compound & symmetry & functional & remark & highest optical phonon frequency at Γ [cm^-1] \\
\hline
BaPtInSn2 & Imm2 & PBEsol & without LO-TO splitting & 179 \\